First-principles data

LiNa$_2$O$_3$ in Cm, #8 / G0W0+BSE / binding energy of the lowest Q = 0 exciton: 2.645 eV / lowest dipole-allowed exciton energy: 4.640 eV / n(589 nm) with excitonic effects: 1.522
BiLiO$_8$W$_2$ in I-4, #82 / r2SCAN (remark: doubtful: two programs disagree under PBEsol) / hole effective mass (harmonic mean over directions): 1.549 mₑ